DFT results

Formula  Symmetry  System  Functional  Remark  Result
NaLiRaSnSe4  I-4  +3.6% [001] uniaxial strain, lateral dimensions fixed  r2SCAN  -  lowest optical-branch frequency at the BZ center (negative for an imaginary mode) 56.02 1/cm; ⟨ε_∞⟩ 4.858; static refractive index n(0) averaged over directions 2.204; refractive index difference n_e − n_o -0.002
LiInS2  P-4m2  -  PET-MAD-S 1.6+D3(BJ) (machine-learned potential)  -  bulk modulus B 45 GPa
Mg2As2S4BrCl  Cm  -  r2SCAN  doubtful  CBM effective mass 0.42 m_e
Y-Ni-Ga compound YNi2Ga  R-3m  -  r2SCAN  -  lattice parameter along the a axis 4.107 Å; unit cell dimension c 13.59 Å; calculated density 6.925 g/cm³; mean nearest-neighbour (NN) spacing 2.489 Å